First-principles data

| compound | case | theory | remark | initial-state energy on the reaction path, measured from the bare neutral site and isolated HF [eV] | transition-state energy relative to the isolated neutral site and gas-phase HF [eV] | final-state energy relative to the isolated neutral site and gas-phase HF [eV] |
|---|---|---|---|---|---|---|
| near-interface O vacancy in the nitrided SiO₂/4H-SiC system on the polar (0001) and (000-1) faces | 2.1 Å into the amorphous SiO2 from interface 1, the Si face, (0001), of 4H-SiC against nitrided SiO2, total charge 0, reaction: Si-Si + HF → Si-F + H-Si | hybrid DFT (HSE06) | one path at one site in one model; an end point may not be fully relaxed; not checked against measurements | -0.25 | 0.72 | -2.59 |
| an O vacancy near the interface of monoclinic HfO2(001) on amorphous SiO2 | 6.0 Å into the amorphous SiO2 from interface 1, total charge 0, reaction: Si-Si + HF → Si-F + H-Si | HISS | one path at one site in one model; not checked against measurements | -0.15 | 1.85 | -1.25 |